formula  space group  case  theory  remark  result
gas-phase dissociative electron attachment e⁻ + Ru(allyl)Br(CO) → Ru(allyl)(CO)⁻ + Br  -  -  CCSD(T)//ωB97X-D3(BJ)  not checked against measurements; some of this molecule's thresholds have a large triples correction; a ground state's spin is unsure  reaction threshold energy from thermochemistry at 0 K 2.34 eV
hexagonal La$_2$O$_3$(0001) hydroxylated to 10.0 OH groups/nm²  -  surface O atom (bonded to H and 2 La, and to C of the adsorbate; donating an H bond to O; 0.1 Å above the adsorbate-free surface's top heavy atom) beside intact adsorbed HCOOH, surface concentration Γ = 0.83 nm⁻²  PBEsol ΔSCF on r2SCAN+rVV10 geometries  its lab check passed, but had no case like this; one of several forms of this termination; the surface is metastable, as it has a lower form; at best metastable, as a reacted form is lower; a bond of the surface opens; a little less sure, as it converged slowly  E$_B$(O 1s) (adsorbate-free surface E$_{vac}$ = 0, calibrated to one experimental line) 536.11 eV
NH$_2$/H-terminated Si(100)-(2×1) (one of each per dimer, all NH$_2$ on the same side of the dimer row)  -  Ga atom (bonded to 3 C, and to N of the surface) of intact adsorbed GaMe3, surface concentration Γ = 0.85 nm⁻²  r2SCAN ΔSCF on r2SCAN+rVV10 geometries  not checked against measurements  Ga 2p3/2 binding energy shift relative to Ga bonded to 3 C in gas-phase trimethylgallium -2.94 eV; initial-state Ga 2p3/2 chemical shift relative to Ga bonded to 3 C in gaseous trimethylgallium (GaMe3) -1.41 eV; screening part of the Ga 2p3/2 shift with respect to Ga bonded to 3 C in gaseous trimethylgallium -1.53 eV
B on C's site with added H near the interface of SiO2 on the polar faces of 4H-SiC  -  3.8 Å into the 4H-SiC from interface 1, the Si face, (0001), of 4H-SiC against SiO2  HISS  one site in one model; the passivant doesn't stay bonded at the defect; not checked against measurements  hydrogen binding energy referenced to the isolated atom in the n-type limit (Fermi energy at the CBM of 4H-SiC, positive if favorable) 0.83 eV
amorphous In-Ga-Zn-O (In:Ga:Zn = 3:1:2)  -  Zn atom (neighbours O at 1.88, 1.92 and 1.94 Å; H at 1.85 Å; nearest metal Ga at 2.88 Å; 1.85 Å from the defect) at an O vacancy holding one H (charge +1; as H on metal; the missing O was bonded to 1 In and 2 Zn; nearest metals Zn at 1.9 Å, Zn at 2.0 Å, In at 2.1 Å, In at 3.3 Å and Ga at 3.4 Å)  r2SCAN ΔSCF  not checked against measurements; a learned potential made the glass; without the cell's charged background, about 0.2 eV higher per unit of positive charge  Zn 2p core-level shift (CLS) from the mean Zn binding energy in the pristine film 0.40 eV
hydroxylated (101) face of α-cristobalite SiO$_2$ with 4.9 OH nm⁻² present as single silanols  -  band of the C-C stretch of CH bonded to two C and Hf (the lower in wavenumber of 2 such; one mode per cell) at the reacting site after the step O-Hf(C5H5)(NMe2)(OH)* + H2O → O-Hf(C5H5)(OH)2* + HNMe2 (earlier: HfCp(NMe2)3 binds at O-H and loses NMe2 as HNMe2, then H2O replaces the grafted group's NMe2 with OH, releasing HNMe2), 1.6 nm² per periodic cell  PBEsol  the product may have lower forms  mean length of the bonds involved in the stretch 1.419 angstrom
V_N defect in the interface region of Al$_2$O$_3$ on Al$_{0.25}$Ga$_{0.75}$N(0001)  -  Al$_2$O$_3$/Al$_{0.25}$Ga$_{0.75}$N interface 1, gallium-polar (0001) orientation of the Al$_{0.25}$Ga$_{0.75}$N, 1.5 Å into the Al$_{0.25}$Ga$_{0.75}$N  TASK  one site in one model; one charge is only metastable; the defect moves or rebonds away from this site; the same calculation in HSE06 missed its lab check  thermodynamic charge transition level ε(+1/0) referenced to the Al$_{0.25}$Ga$_{0.75}$N valence band maximum 3.84 eV
HfZrO$_4$  P2$_1$  argon interstitial (Ar$_\text{i}$), ordered phase of the alloy  r2SCAN with HSE06 band edges  the carriers may be the host's own; a lower state may be missing; the guest may have taken a host atom's site; the host's gap may be too narrow; the carriers probably lie mostly on the host's atoms  charge-state transition level (2+/0) referenced to the VBM 1.66 eV; charge-state transition level (2+/0) under the CBM 4.05 eV
clean TaC(100)  -  etch step NF3(g) → F (on 1 Ta) + NF2 (on 1 Ta) (NF3 breaking its N-F bond), 1.29 nm² slab cell  RPBE//r2SCAN+rVV10  not checked against measurements  adsorption energy before reaction (negative if bound) 0.18 eV; E(product) − E(separated reactants) -3.48 eV
2H-MoSe2 (P63/mmc) with Os on 4.17% of the Mo sites (6.7×10²⁰ cm⁻³)  -  bulk layered crystal, periodic array of neutral dopants, at the undoped r2SCAN+rVV10 lattice, site symmetry mm2, no spin-orbit coupling  HSE06 on r2SCAN+rVV10 geometries  not checked against measurements; another form is close in energy, and other methods may prefer it  E(lowest split CBM level, doped) − E$_{CBM}$(undoped) -0.090 eV; fraction of conduction-band-edge spectral weight in the lowest of the split levels 51 %; doping-induced shift of the second-lowest level of the split conduction band edge 0.012 eV; fraction of conduction-band-edge spectral weight in the second lowest of the split levels 28 %; energy shift due to doping of the third-lowest-lying level of the split conduction band bottom 0.079 eV; SW of the third-lowest conduction-band-edge sublevel 7 %
the reaction SiH3Cl* → SiH3* + Cl* on Si-terminated tetragonal WSi2(112) precovered with 6.4 Br per nm²  -  1.24 nm² cell  rev-vdW-DF2  this method missed its lab check on clean surfaces' barriers; the layer has a lower arrangement that the search missed; the surface itself rearranges; the layer rearranges into a higher form than its reference, and a lower one may exist  apparent activation barrier, referenced to the gas-phase reactant 1.37 eV
amorphous NbN with one Nb atom replaced by Be  -  average over sites  RPBE on r2SCAN geometries  not checked against measurements; a learned potential made the glass; some hops end in hardly any well; sites were chosen for an easy hop of the host's atom  barrier to jump into a neighbouring Nb vacancy 0.79 eV
(0001)-oriented β-Si$_3$N$_4$ with surface concentrations of 6.0 × 10¹⁴ NH$_2$/cm² and 6.0 × 10¹⁴ NH/cm²  -  N atom (in C4H12N2Sb; bonded to 2 C and Sb; one of 2 alike) of the adsorbed product of the step N-H* + Sb(NMe2)3 → N-Sb(NMe2)2* + HNMe2, surface concentration Γ = 0.67 nm⁻²  r2SCAN ΔSCF on r2SCAN+rVV10 geometries  not checked against measurements; the product may have lower forms; less sure, as electrons probably drifted into a level that the hole pulls down  core-level N 1s binding-energy shift (relative to N bonded to 2 C and Sb in gaseous Sb(NMe2)3) -1.08 eV; final-state (screening) part of the N 1s shift (relative to N bonded to 2 C and Sb in gaseous Sb(NMe2)3) -0.78 eV
wurtzite GaN  -  complex formed by a substitutional beryllium impurity at the gallium site and a vacant nitrogen site (BeGa–VN), charge +1, spin 1/2, about C3v symmetry, nucleus: N with 4 Ga at 1.91 to 1.97 Å, 1.91 Å from the atom with the most spin, mean of 3 alike  HSE06  this charge is never the stable one  PAW-sphere p spin population of the atom 0.025 electrons
the gas-phase protolysis Ni(dmap)2 + N2H4 → Ni(NH2NH)(dmap) + Hdmap  -  Hdmap: 1-dimethylamino-2-propanol, dmap: 1-dimethylamino-2-propoxide  transition-state theory with Eckart tunneling on ωB97M-V//ωB97X-D3(BJ)  this method missed its lab check on rates; spin-contaminated; part of the path wasn't followed, so the barrier may be higher  log10 of the per-collision reaction probability at 100 °C in the high-pressure limit -14.0; log10 of the per-collision reaction probability at 200 °C in the high-pressure limit -12.1; log10 of the per-collision reaction probability at 300 °C in the high-pressure limit -10.9; log10 of the per-collision reaction probability at 400 °C in the high-pressure limit -10.0
additional sodium atom in the amorphous HfSiO$_4$ matrix  -  q = +1 e, averaged over the simulation cells  r2SCAN  not checked against measurements; a learned potential made the glass; a lower path may be missing  overall barrier to travel 10 Å from the most stable position 1.55 eV
non-crystalline In-Zn oxide of metal composition In:Zn = 2:1  -  In atom (bonded to 5 O; 3.28 Å from the defect) at interstitial H (charge +1; as a hydroxyl; nearest metals Zn at 2.3 Å, Zn at 2.4 Å, In at 2.7 Å, Zn at 2.9 Å and In at 2.9 Å)  r2SCAN  such values missed their lab check, which had only other elements; a learned potential made the glass  ¹¹⁵In C_Q 155 MHz; η (EFG) 0.65
Co(CH$_2$CHCH$_2$)(CO)$_3$ adsorbate on the CoSi(100) slab with mixed Co–Si termination and a pre-existing adlayer of 2.6 CH$_2$CHCH$_2$ units per nm²  -  slab cell with a surface area of 1.56 nm²  rev-vdW-DF2  -  q$_{Bader}$(ads) -1.41 e; work function change upon adsorption, ΔΦ 0.23 eV; harmonic ν$_{max}$ of the adsorbate 3120 cm⁻¹
ligand-exchange intermediate for WHBr$_4$(g) + BH$_3$(g) → WH$_2$Br$_3$(g) + BH$_2$Br(g)  -  spin doublet, holding both the reactant bond and the product bond  ωB97X-D3(BJ)  -  d(W–Br) for the bond broken by the reaction 2.65 angstrom; Mayer bond order of the reaction's scissile W–Br bond 0.48; d(B–H) for the bond broken by the reaction 1.27 angstrom; Mayer bond order of the reaction's scissile B–H bond 0.66; r_W–H (bond formed during the reaction) 1.95 angstrom; MBO of the W–H bond that forms in the reaction 0.28
ferroelectric orthorhombic HfO$_2$  -  complex formed by a substitutional titanium impurity at the hafnium site and a hydrogen interstitial (Ti$_\text{Hf}$–H$_\text{i}$), charge 0, C1 symmetry, atom: the defect's H, with 1 O, 1 Ti and 1 Hf as neighbours  r2SCAN  -  single-atom spring constant k$_{max}$ along the stiffest direction with all other atoms clamped 45.9 eV/Å²; middle eigenvalue of the on-site force-constant matrix with all other atoms held fixed 2.81 eV/Å²; minimum principal value of the onsite force-constant tensor Φ$_{ii}$ (all other atoms clamped) 2.06 eV/Å²; H − D isotopic difference in harmonic zero-point vibrational energy (ZPVE) 91 meV
Si–O bond scission in Si(CH$_3$)$_3$-OH, a molecular model of low-k organosilicate glass, via acidic hydrolysis with H$_3$O⁺ in water  -  direct reaction in 1 M etchant without forming an adduct, 3 extra explicit solvent waters  ωB97M-V/C-PCM//B3LYP-D4  this method missed its lab check; the change with temperature is unreliable; a lower path may exist; probably too high, as the hydronium must stay beside the bond  lg(k/s⁻¹) per bond from Eyring theory at 80 °C and c(etchant) = 1 mol/L 1.6; lg(k/s⁻¹) per bond from Eyring theory at 160 °C and c(etchant) = 1 mol/L 2.4
a single Ag adatom at a B step (with a triangular microfacet) of Ti(0001)  -  -  PBEsol  -  distance to the nearest Ti atom at the step's foot 2.72 angstrom; magnitude of the Hirshfeld spin moment at the step's foot 0.00 μB
amorphous In-Zn oxide (In:Zn = 1:5)  -  Zn atom (neighbours O at 1.83, 1.86 and 1.95 Å; nearest metal Zn at 2.95 Å; 2.75 Å from the defect) at interstitial H (charge +1; as a hydroxyl; nearest metals Zn at 2.2 Å, Zn at 2.3 Å, Zn at 2.5 Å, Zn at 2.8 Å and Zn at 2.9 Å)  LAK ΔSCF on r2SCAN geometries  not checked against measurements; a learned potential made the glass; without the cell's charged background, about 0.2 eV higher per unit of positive charge  Zn 2p core-level shift (CLS) from the mean Zn binding energy in the pristine film 0.87 eV
aqueous cleavage of the Sn-O bond of Sn(CH3)2(OH)-OSn(OH)2CH3 (a cluster model of a tin-oxo resist) by F⁻  -  1 M etchant, 3 more waters treated explicitly, bond from the metal to the incoming group forms first  PBE0-D3(BJ)/SMD//B3LYP-D4  this method missed its lab check; the change with temperature is unreliable; rough, as its top isn't a saddle; the metal has fewer neighbors than in many solids, so may react far more easily than its film; the metal may hold too few waters; ωB97M-V's barriers on metals are below measured ones; forms with a further bridge, which can be much lower, were left out  lg(k/s⁻¹) per bond from Eyring theory at 80 °C and c(etchant) = 1 mol/L 6.5
Pd solute atom at the [001] symmetric tilt Σ5 (310) grain boundary in face-centred cubic Ir  -  solute concentration at the boundary of 1 atom/0.94 nm²  PBEsol  the same calculation in r2SCAN missed its lab check  solute segregation energy to the lowest-energy site from a substitutional site in bulk Ir (negative if bound) -0.56 eV
hexagonal VN  P$\bar{6}$m2  vacancy-mediated migration of niobium, substitutional on the V site, paired with a V vacancy, chemical potentials limited by the elemental phases or spontaneous vacancy formation, competing compounds neglected  optB86b-vdW on r2SCAN geometries  the same calculation in r2SCAN missed its lab check; diffusion in real samples may be far faster  E$_a$ for diffusion, equilibrium c$_v$, V-rich 7.07 eV; E$_a$ for diffusion, equilibrium c$_v$, N-rich 4.34 eV
2-atom platinum cluster adsorbed on θ-TaN(0001) whose next N sites are all filled by NH  -  most stable configuration found, no reaction with the surface  r2SCAN+rVV10  this method missed its lab check; rests on an intact structure that is metastable against reacting with the surface; the program warned about an electronic state; the slab's magnetism may be an artefact; an idealized termination  energy gain per atom on clustering of isolated adatoms (positive if clustering is favourable) 0.91 eV; binding energy of one atom to the rest of the adsorbed cluster, relative to an isolated adatom (positive if bound) 1.81 eV; formation energy per metal atom (reference: bulk metal) 3.21 eV; cohesive energy per atom of the adsorbed cluster, including its bonding to the surface, vs. free atoms (positive = bound) 2.90 eV
non-crystalline Ga-Zn oxide of metal composition Ga:Zn = 1:5  -  O atom (bonded to 1 Ga and 3 Zn; 2.88 Å from the defect) at interstitial H (charge -1; as H on metal; nearest metals Zn at 1.8 Å, Zn at 1.8 Å, Zn at 2.6 Å, Zn at 2.8 Å and Zn at 2.8 Å)  r2SCAN  such values missed their lab check; a learned potential made the glass; usually not the lowest form at this charge  C_Q(¹⁷O) 1.13 MHz; η (EFG) 0.83
product complex of the gas-phase protolysis Ir(cod)Cp + N2H4 → Ir(NH2NH)(cod) + CpH  -  singlet; cod: 1,5-cyclooctadiene  ωB97X-D3(BJ)  -  d(Ir–C) for the bond broken by the reaction 2.14 angstrom; Mayer bond order of the reaction's scissile Ir–C bond 1.43; d(H–N) for the bond broken by the reaction 4.22 angstrom; Mayer bond order of the reaction's scissile H–N bond 0.00; r_Ir–N (bond formed during the reaction) 2.05 angstrom; MBO of the Ir–N bond that forms in the reaction 1.29
β-Ga$_2$O$_3$  -  substitutional molybdenum impurity at the gallium site (MoGa), Ga site in a shell of 4 O, mean radius 1.84 Å, charge states +3 and +2 with net moments of 0 μB and 1 μB respectively, the +2 state being metastable  HISS + one-dimensional multiphonon theory with HSE06 coupling  other routes probably dominate; such values missed their lab check badly, and real capture can be far faster  σ$_n$ (direct multiphonon, 300 K, q = +3) 2.7e-21 cm²
fluorite CaF$_2$  -  substitutional selenium impurity at the fluorine site (SeF)  r2SCAN  -  m$_{loc}$(Se), q = +2, PAW-sphere projection 0.48 μB; m$_{loc}$(Se), q = 0, PAW-sphere projection 0.51 μB
substitutional Ru on one Al site 2.9 Å below the Al-terminated NiAl(100) surface  -  -  RPBE on rescaled rev-vdW-DF2 geometries  the same calculation in rev-vdW-DF2 missed its lab check on pure metals; the clean slab may be magnetic  substitutional formation energy E$_{form}$ (Ru supplied by solid ruthenium, Al removed to solid aluminum) 1.30 eV